First-principles data

compound & system & functional & remark & result \\
\hline
a free-standing (110) film of 18 cation layers cut from anatase (I41/amd) TiO2 & bare & r2SCAN+rVV10 & not checked against measurements & mean cation Bader charge in cation layer 7 (counted from the surface, mean of both faces) 2.36 e; mean cation Bader charge in cation layer 8 (counted from the surface, mean of both faces) 2.36 e; mean cation Bader charge in cation layer 9 (counted from the surface, mean of both faces) 2.36 e \\
the (10-15)[1-210] symmetric tilt grain boundary in hcp Os & - & r2SCAN & - & shortest Os-Os distance 2.45 Å \\
a-InGaZnO$_4$ cooled at a rate of 3 × 10¹² K/s & Zn atom (bonded to 4 O; 3.53 Å from the defect) at interstitial H (charge -1; as a hydroxyl; nearest metals Ga at 2.4 Å, In at 2.5 Å, In at 2.8 Å, In at 3.2 Å and Zn at 3.3 Å) & r2SCAN & not checked against measurements; a learned potential made the glass; it may ionize in a larger cell; metals trap two of the electrons, and in HSE06 such forms are almost never as stable as charge +1; includes a lasting rearrangement of the glass; without the cell's charged background, about 0.2 eV higher per unit of positive charge; with the core hole its sign may differ & initial-state Zn 1s binding-energy shift (relative to its element's mean in the defect-free film) 0.37 eV; initial-state Zn 1s binding-energy shift (relative to the same atom without the defect) -0.11 eV \\
W & substitutional Hf dopant (HfW) & RPBE & the same calculation in PBEsol missed its lab check & isotropic principal value of the elastic dipole (positive if it expands the crystal) 7.1 eV \\